Simulation summary

gas-phase DEA reaction AlHF2 + e⁻ → AlHF + F⁻ by r2SCAN-D4//ωB97X-D3(BJ) (remark: not checked against measurements) → thermochemical reaction threshold ΔE(0 K) 3.34 eV
gas-phase dissociative ionization e⁻ + Al(iBu)Cl2 → Al(iBu)Cl + Cl⁺ + 2 e⁻ by CCSD(T)//ωB97X-D3(BJ) (remark: not checked against measurements) → thermochemical reaction threshold ΔE(0 K) 18.00 eV
gas-phase DEA reaction BF2(OH) + e⁻ → BF(OH) + F⁻ by CCSD(T)//ωB97X-D3(BJ) (remark: not checked against measurements) → thermochemical reaction threshold ΔE(0 K) 3.92 eV
gas-phase DEA reaction BCl2 + e⁻ → BCl + Cl⁻ by r2SCAN-D4//ωB97X-D3(BJ) (remark: not checked against measurements) → thermochemical reaction threshold ΔE(0 K) 0.33 eV
electron-impact ion-pair formation from gas-phase RuClBr giving RuBr⁺ and Cl⁻ by CCSD(T)//ωB97X-D3(BJ) (remark: not checked against measurements) → thermochemical reaction threshold ΔE(0 K) 8.48 eV
electron-impact ion-pair formation from gas-phase WOF4(AsH3) giving WOF3(AsH3)⁺ and F⁻ by B2GP-PLYP-D3(BJ)//ωB97X-D3(BJ) (remark: not checked against measurements) → thermochemical reaction threshold ΔE(0 K) 9.20 eV
gas-phase dissociative ionization e⁻ + ZnH(tBu) → Zn(tBu)⁺ + H + 2 e⁻ by r2SCAN-D4//ωB97X-D3(BJ) (remark: not checked against measurements) → thermochemical reaction threshold ΔE(0 K) 9.71 eV
electron-induced dipolar dissociation of gaseous Re(OH)3 into Re(OH)2⁺ and OH⁻ by r2SCAN-D4//ωB97X-D3(BJ) (remark: not checked against measurements; includes a large, rough spin-orbit shift; a ground state's spin is unsure) → thermochemical reaction threshold ΔE(0 K) 10.12 eV
gas-phase ion-pair formation e⁻ + Si(iBu)Cl3 → Si(iBu)Cl2⁺ + Cl⁻ + e⁻ by ωB97M-V//ωB97X-D3(BJ) (remark: not checked against measurements) → thermochemical reaction threshold ΔE(0 K) 8.07 eV
the gas-phase dissociative electron attachment e⁻ + CH3CCl3 → CCl3 + CH3⁻, parent molecule: 1,1,1-trichloroethane by PBE0-D3(BJ)//ωB97X-D3(BJ) (remark: not checked against measurements) → thermochemical reaction threshold ΔE(0 K) 3.55 eV
gas-phase dissociative electron attachment e⁻ + Mo(EtCp)2H2 → Mo(EtCp)H2 + EtCp⁻ by PBE0-D3(BJ)//ωB97X-D3(BJ) (remark: not checked against measurements) → thermochemical reaction threshold ΔE(0 K) 3.24 eV
dissociative electron capture by gaseous GaHBr2 to give GaHBr⁻ and atomic bromine by PBE0-D3(BJ)//ωB97X-D3(BJ) (remark: not checked against measurements) → thermochemical reaction threshold ΔE(0 K) 1.72 eV
electron-impact ion-pair formation from gas-phase NiCl2(C2H4) giving NiCl(C2H4)⁺ and Cl⁻ by CCSD(T)//ωB97X-D3(BJ) (remark: not checked against measurements) → thermochemical reaction threshold ΔE(0 K) 7.84 eV
gas-phase DEA reaction HfF2(OH) + e⁻ → HfF(OH) + F⁻ by PBE0-D3(BJ)//ωB97X-D3(BJ) (remark: not checked against measurements) → thermochemical reaction threshold ΔE(0 K) 3.45 eV
the gas-phase dissociative ionization e⁻ + ZnMe(dmp) → ZnMe + dmp⁺ (rearranged) + 2 e⁻, dmp: 3-dimethylaminopropyl by r2SCAN-D4//ωB97X-D3(BJ) (remark: not checked against measurements) → thermochemical reaction threshold ΔE(0 K) 8.24 eV
the gas-phase ion-pair formation e⁻ + OsOF4 → OsF4⁻ + O⁺ + e⁻ by PBE0-D3(BJ)//ωB97X-D3(BJ) (remark: not checked against measurements) → thermochemical reaction threshold ΔE(0 K) 14.60 eV